| Formula | Space group | Case | Theory | Remark | Relaxation volume (charge 0) [Å³] | Slope of the formation energy with tensile biaxial strain in the (001) plane (charge 0) [meV/%] | Slope of the formation energy with tensile strain under uniaxial stress along [100] (charge 0) [meV/%] |
|---|---|---|---|---|---|---|---|
| alpha-Al2O3 | R-3c, no. 167 | Zn_Al-Ge_Al associate, most stable geometry for each charge state | DD-r²SCAN | not checked against measurements | 5.9 | -179 | -63 |